Calculated properties

Calculations on the polar Pca2₁ phase of HfO2 with 6.25 cat.% Si and 6.25 cat.% Ti (stress-free, one quasi-random Hf28Si2Ti2O64 cell) with r2SCAN+rVV10 (remark: the polar phase is strongly distorted) yield a mean Born effective charge of Si of 4.28 e, a mean Born effective charge of Hf of 5.21 e, a mean Born effective charge of Ti of 5.33 e and a mean Born effective charge of O of -2.58 e.